Simulation summary

r²SCAN+rVV10 gives EtSH adsorbed on bare GaP(110) (coverage 0.80 per nm², intact) a shortest S_ads–Ga_surf bond distance of 2.48 Å and a largest Δd(S-H) on adsorption of 0.032 Å.